Task: estimate the DFT (r2SCAN) result for a Na2ZrTeO6(0001) slab [R3].
Answer: surface energy γ 0.39 J m⁻²

Task: estimate the DFT (r2SCAN) result for Cs5Ir14O28 [P-6].
Answer: formation energy -0.92 eV atom⁻¹

Q: What does hybrid DFT (HSE06) give for Al2GeS [I-42d]?
A: The calculated energy band gap is 1.77 eV.

Q: What does DFT (r2SCAN) give for Cr2Mo3O12 [Pbcn]?
A: The G is 41 GPa and the Young modulus is 100 GPa.

Task: estimate the r2SCAN+rVV10, with faces that a learned potential relaxed and DFT didn't result for SbP [P2/m].
Answer: formation energy of a 5 nm nanoparticle from MLIP-relaxed slabs (no DFT relaxation) 0.167 eV atom⁻¹

Q: What does DFT (r2SCAN) give for GaTi3O8 [Immm]?
A: The mean atomic volume is 10.4 Å³ per atom.

Task: estimate the DFT (PBEsol) result for BaTi30Mo6N39 [P-31m].
Answer: mean atomic volume 10.0 Å³ per atom

Task: estimate the DFT (r2SCAN) result for a TiZnGa2(100) slab [Pmma].
Answer: surface energy γ 1.50 J m⁻²

Q: What does DFT (r2SCAN) give for AlTcSi23O47 [P1]?
A: The crystal density is 2.71 g/cc, the E_hull (compound itself excluded from the hull) is 92 meV/atom and the cohesion energy is 6.37 eV atom⁻¹.

Task: estimate the DFT (PBEsol) result for a NaPt8(0001) slab [P-3m1].
Answer: vacuum work function 3.89 eV

Task: estimate the DFT (r2SCAN) result for CsCdScSe3 [Cmcm].
Answer: G 17 GPa and Young modulus 43 GPa

Task: estimate the DFT (r2SCAN) result for BaCa7Mn15BeP16 [Cm] (remark: the magnetic order is undecided).
Answer: net spin moment 0.12 μB/atom

Q: What does RPBE give for the (10-11) surface of InRh12Sb10Se13 [P3]?
A: The RPBE adsorption energy of CO is -1.49 eV.

Q: What does r2SCAN+rVV10 give for HfZr3O [Pm-3m]?
A: The calculated energy band gap is 0.00 eV.

Q: What does r2SCAN+rVV10 give for Ba2Mg4Mn2Rh3Pd4 [R-3m]?
A: The mean atomic volume is 20.4 Å³ per atom.

Task: estimate the hybrid DFT (HSE06) result for NaCu3Sn2O6 [C2/m].
Answer: mean atomic volume 13.3 Å³ per atom